substrate-free HfO2 film with a thickness of 8 cation layers, cut parallel to the (110) plane of the polar Pca21 crystal, polarization along c, H2O adsorbed on both sides, 3 per side per 36 Å² surface cell | r2SCAN+rVV10 (remark: this method missed its lab check) | surface formation energy (mean of both faces, relative to the crystal and free H2O at 0 K): -0.3 J/m^2 | E_ads per H2O on the clean slab (negative if exothermic): -1.816 eV